Crystal  System  Method  Δr_max (host atoms) [Å]  Host deformation energy [eV]
interstitial Cl beneath the TiN(100) surface  Cl: 1.4 at./nm², strongest-binding site 2.15–4.3 Å deep  rev-vdW-DF2  0.77  6.82
Nb(110) with B at the transition state for inward diffusion  1.6 B/nm², most stable subsurface site at depth ≤ 2.15 Å ↔ most stable site at depth 2.15–4.3 Å  rev-vdW-DF2  0.40  1.62